HSE06-D3(BJ)//r2SCAN+rVV10 run on rutile TiO₂(110), clean surface, reaction H2 → H* + H* (dissociative adsorption), 1.15 nm² cell (remark: r2SCAN+rVV10 missed its lab check on barriers; sensitive to the slab's thickness) finished: activation barrier relative to the adsorbed state = 0.80 eV, relative energy of the transition state (zero = separated reactants) = 0.59 eV, overall reaction barrier, maximum energy rise from any state to a subsequent state = 0.80 eV
rev-vdW-DF2 run on hydroxylated m-HfO₂(001) with 7.6 bridging OH/nm², band of the bend of OH bonded to two Hf (the 2nd highest in wavenumber of 4 such; one mode per cell) at the reacting site after the step O-H* + HfCl4 → O-HfCl3* + HCl, 1.1 nm² cell (remark: such values missed their lab check in r2SCAN+rVV10; the product may have lower forms) finished: harmonic wavenumber = 1042 cm⁻¹